DFT results

We ran DFT (PBEsol) on YNiZnSi₂ (I-4m2, #119) and found that its DOS near E_F (about ±0.2 eV) is 0.223 states/eV per atom.
We ran SCAN+rVV10 on the (110) PdNi₃B₂ surface (Fmm2, #42) (slab thickness = 5.6 Å) (remark: doubtful: it includes the strain energy of another functional's geometry) and found that its surface energy σ is 2.44 J/m².
We ran DFT (PBEsol) on a silicon atom occupying a gallium lattice site (Si_Ga) in a sheet of InGaSSe (substituted fraction x = 1/9) (remark: doubtful) and found that its net magnetic moment of the simulation cell (spin only) is 0.500 μB and its highest spin magnetic moment among all atomic sites is 0.032 μB.
We ran vdW-DF3-opt2 on P substituting for As in a sheet of InAsS3 (1 in 4) and found that its ionisation energy is 6.00 eV.
We ran HSE12s on an antimony atom occupying a bismuth lattice site (Sb_Bi) in Mg₄Ag₅Bi (P4/mmm, #123) (substituted fraction x = 1/4) (remark: doubtful) and found that its DOS near E_F (about ±0.4 eV) is 0.228 states/eV per atom.
We ran DFT (PBEsol) on a neutral Bi vacancy in Pd3Bi2S2 (I213) (28-atom cell) and found that its DOS near E_F (about ±0.4 eV) is 0.326 states/eV per atom.
When Zn₄Cd₂SnO₈ (I4/mmm, #139) is calculated with DFT (PBEsol), the volume is 11.9 A^3/atom.
When the (100) ZrInAl₂ surface (I-4m2, #119) (slab thickness = 8.0 Å) is calculated with DFT (PBEsol), the computed band gap is 0.00 eV.